According to LDA on r²SCAN+rVV10 geometries, an unsupported 6-cation-layer ZrO2 (001) slab cleaved from the antipolar Pbca phase (a × b × c = 10.1 × 5.3 × 5.1 Å for indexing, unterminated, 1 Ge_Zr in a 53 Å² surface cell, dopants in the surface-most cation layer) (remark: the same calculation in r2SCAN+rVV10 missed its lab check) has a Ge dopant segregation energy referenced to the mid-film position, negative for favorable segregation of -1.062 eV per Ge.